{"compound": "MnFeNi2", "space_group": "R3m", "method": "PBEsol", "remark": "doubtful", "lattice constant a [Å]": 2.437, "lattice constant c [Å]": 24.02, "density [g/cm³]": 9.199, "mean distance to the nearest neighbour [Å]": 2.406, "shortest distance between two atoms [Å]": 2.375}
{"compound": "SrNi2As2O8", "space_group": "R-3", "method": "r2SCAN", "lattice constant a [Å]": 4.924, "lattice constant c [Å]": 22.36}
{"compound": "RhPoBr", "system": "freestanding sheet", "method": "HSE06", "lattice constant a [Å]": 3.803, "lattice constant b [Å]": 6.828, "height between the outermost atoms [Å]": 2.888}
{"compound": "AuInSn", "space_group": "P42/mmc", "system": "Al dopant on a Sn site (Al_Sn), sublattice concentration 1/8", "method": "r2SCAN", "lattice constant a [Å]": 4.668, "lattice constant c [Å]": 6.603, "mean distance from the doped site to its 4 nearest neighbours [Å]": 2.696, "change in volume per atom [%]": -1.813}
{"compound": "Sc4Ge2Sb", "space_group": "I-42d", "system": "As dopant on a Sb site (As_Sb), sublattice concentration 1/4", "method": "r2SCAN", "lattice constant a [Å]": 8.399, "lattice constant c [Å]": 8.286, "mean distance from the doped site to its 8 nearest neighbours [Å]": 2.875, "change in volume per atom [%]": -1.599}
{"compound": "Nb2W3Si3C8", "space_group": "P3m1", "method": "r2SCAN", "lattice constant a [Å]": 3.177, "lattice constant c [Å]": 22.41}
{"compound": "Y6Sc4Al2PN11", "space_group": "P1", "method": "r2SCAN", "lattice constant a [Å]": 6.612, "lattice constant b [Å]": 6.629, "lattice constant c [Å]": 7.751}
{"compound": "MgGaAlO4", "space_group": "C2/m", "system": "Sn substituting for Ga, 1 in 6", "method": "r2SCAN", "lattice constant a [Å]": 9.424, "lattice constant b [Å]": 2.855, "lattice constant c [Å]": 9.626, "mean distance from the doped site to its 6 nearest neighbours [Å]": 2.155, "change in volume per atom [%]": 3.340}
{"compound": "TiIr2Ga", "space_group": "P4/mmm", "method": "r2SCAN", "lattice constant a [Å]": 4.081, "lattice constant c [Å]": 3.451}
{"compound": "AuNiSb", "space_group": "F-43m", "system": "Ag substituting for Au, 1 in 8", "method": "r2SCAN", "lattice constant a [Å]": 6.032, "mean distance from the doped site to its 4 nearest neighbours [Å]": 2.622, "change in volume per atom [%]": -0.009}
{"compound": "Ga2AlN3", "space_group": "Cc", "system": "P substituting for N (site 2 of 3), 1 in 24", "method": "HSE06", "lattice constant a [Å]": 9.558, "lattice constant b [Å]": 5.514, "lattice constant c [Å]": 6.066, "mean distance from the doped site to its 4 nearest neighbours [Å]": 2.207, "change in volume per atom [%]": 2.815}
{"compound": "Hf6Si2P", "space_group": "P31m", "method": "r2SCAN", "lattice constant a [Å]": 7.206, "lattice constant c [Å]": 3.692}
{"compound": "Sn6S2SeTe3", "space_group": "C2/m", "method": "r2SCAN", "remark": "doubtful: the cell's symmetry or starting geometry may have kept it from a lower structure", "lattice constant a [Å]": 7.525, "lattice constant b [Å]": 12.99, "lattice constant c [Å]": 7.476}
{"compound": "Nb3Se4", "space_group": "P63/m", "system": "Lu dopant on a Nb site (Lu_Nb), sublattice concentration 1/12", "method": "r2SCAN", "lattice constant a [Å]": 10.23, "lattice constant c [Å]": 3.534, "mean distance from the doped site to its 8 nearest neighbours [Å]": 2.901, "change in volume per atom [%]": 3.063}
{"compound": "InGaZnO4", "space_group": "R3m", "system": "Sb dopant on an In site (Sb_In), sublattice concentration 1/4", "method": "HSE06", "lattice constant a [Å]": 3.342, "lattice constant c [Å]": 25.79, "mean distance from the doped site to its 6 nearest neighbours [Å]": 2.277, "change in volume per atom [%]": 1.935}
{"compound": "Ca3MnGa3Ge2", "system": "film with its surfaces parallel to the (10-10) planes, film thickness ~12 Å, plane indexed on the ordered lattice", "method": "PBEsol", "lattice constant a [Å]": 4.257, "lattice constant b [Å]": 6.958, "mean distance to the nearest neighbour [Å]": 2.753, "height between the outermost atoms [Å]": 11.04}
{"compound": "CrMn2Si", "space_group": "Fm-3m", "system": "Ti substituting for Mn, 1 in 16", "method": "r2SCAN", "lattice constant a [Å]": 5.581, "mean distance from the doped site to its 8 nearest neighbours [Å]": 2.495, "change in volume per atom [%]": 1.745}
{"compound": "BaSrGeO4", "space_group": "P21/m", "method": "HSE06", "lattice constant a [Å]": 5.868, "lattice constant b [Å]": 6.000, "lattice constant c [Å]": 7.209}
{"compound": "In2STe2", "space_group": "Imm2", "method": "HSE06", "lattice constant a [Å]": 4.396, "lattice constant b [Å]": 12.75, "lattice constant c [Å]": 6.137, "density [g/cm³]": 4.992, "mean distance to the nearest neighbour [Å]": 2.575, "shortest distance between two atoms [Å]": 2.414}
{"compound": "La3Te2S", "space_group": "P-3m1", "system": "P substituting for Te, 1 in 8", "method": "r2SCAN", "lattice constant a [Å]": 4.412, "lattice constant c [Å]": 10.92, "mean distance from the doped site to its 6 nearest neighbours [Å]": 2.990, "change in volume per atom [%]": -1.528}
{"compound": "Sc2Al", "space_group": "P63/mmc", "method": "r2SCAN", "lattice constant a [Å]": 4.892, "lattice constant c [Å]": 6.166, "experimental value": "a = 4.888, c = 6.166 Å (Ni2In type, powder, X-ray diffraction)"}
{"compound": "YSc2Zn", "space_group": "P4/mmm", "system": "Mg dopant on a Zn site (Mg_Zn), sublattice concentration 1/8", "method": "r2SCAN", "lattice constant a [Å]": 3.372, "lattice constant c [Å]": 8.480, "mean distance from the doped site to its 8 nearest neighbours [Å]": 2.997, "change in volume per atom [%]": 1.144}
{"compound": "MnIr8", "space_group": "I4/mmm", "system": "Ni dopant on an Ir site (Ni_Ir) (next to 10 Ir and 2 Mn), sublattice concentration 1/24", "method": "PBEsol", "lattice constant a [Å]": 8.044, "lattice constant c [Å]": 3.794, "mean distance from the doped site to its 12 nearest neighbours [Å]": 2.677, "change in volume per atom [%]": -0.776}
{"compound": "CaMgScIn", "space_group": "F-43m", "system": "Li dopant on a Mg site (Li_Mg), sublattice concentration 1/8", "method": "r2SCAN", "lattice constant a [Å]": 7.391, "mean distance from the doped site to its 8 nearest neighbours [Å]": 3.178, "change in volume per atom [%]": -0.244}
{"compound": "Ra2ZnBi2", "space_group": "Ibam", "method": "PBEsol", "lattice constant a [Å]": 7.428, "lattice constant b [Å]": 14.62, "lattice constant c [Å]": 7.179, "density [g/cm³]": 7.968, "mean distance to the nearest neighbour [Å]": 3.093, "shortest distance between two atoms [Å]": 2.850}
{"compound": "Pt5B2", "space_group": "P-1", "method": "r2SCAN", "lattice constant a [Å]": 4.795, "lattice constant b [Å]": 5.871, "lattice constant c [Å]": 7.261}
{"compound": "Ag2AsS3", "space_group": "Cm", "system": "Te dopant on a S site (Te_S) (next to 2 Ag and 2 As), sublattice concentration 1/15", "method": "r2SCAN", "lattice constant a [Å]": 7.022, "lattice constant b [Å]": 11.56, "lattice constant c [Å]": 4.439, "change in volume per atom [%]": 2.489}
{"compound": "1T-NbS2", "system": "Si dopant on a S site (Si_S), doped with 5.56% silicon", "method": "r2SCAN+D3(BJ)", "lattice constant a [Å]": 3.370, "lattice constant c [Å]": 5.780, "mean distance from the doped site to its 3 nearest neighbours [Å]": 2.564, "change in volume per atom [%]": -1.708}
{"compound": "Cd3HgTe4", "space_group": "P3m1", "method": "HSE06", "lattice constant a [Å]": 4.637, "lattice constant c [Å]": 15.20, "density [g/cm³]": 6.151, "mean distance to the nearest neighbour [Å]": 2.841, "shortest distance between two atoms [Å]": 2.840}
{"compound": "Cu2CdGeTe4", "space_group": "I-42m", "system": "Tl dopant on a Cd site (Tl_Cd), sublattice concentration 1/4", "method": "r2SCAN", "lattice constant a [Å]": 6.231, "lattice constant c [Å]": 11.97, "mean distance from the doped site to its 4 nearest neighbours [Å]": 2.983, "change in volume per atom [%]": 1.402}
{"compound": "MgZn2S2Se", "space_group": "P3m1", "system": "Cl dopant on a S site (Cl_S) (site 4 of 4), sublattice concentration 1/16", "method": "r2SCAN", "lattice constant a [Å]": 3.960, "lattice constant c [Å]": 19.38, "mean distance from the doped site to its 4 nearest neighbours [Å]": 2.603, "change in volume per atom [%]": 1.315}
{"compound": "BeAs2", "space_group": "C2/c", "system": "Li dopant on a Be site (Li_Be) (site 1 of 2), doped with 6.25% lithium", "method": "r2SCAN", "lattice constant a [Å]": 10.69, "lattice constant b [Å]": 10.73, "lattice constant c [Å]": 8.414, "mean distance from the doped site to its 4 nearest neighbours [Å]": 2.369, "change in volume per atom [%]": 0.948}